Simulation summary

the reactant complex of the gas-phase ligand exchange CuCl + Si(CH3)3(N(CH3)2) → Cu(N(CH3)2) + SiCl(CH3)3, singlet / PW6B95-D3(BJ)//ωB97X-D3(BJ) (remark: not checked against measurements) / enthalpy at 298 K relative to the separated reactants: -166.5 kJ/mol
pre-reaction complex of the gas-phase ligand exchange RhHF5 + AlH3 → RhH2F4 + AlH2F, quartet / r2SCAN-D4//ωB97X-D3(BJ) (remark: not checked against measurements; a species has a lower, rearranged form) / enthalpy at 298 K relative to the separated reactants: -347.5 kJ/mol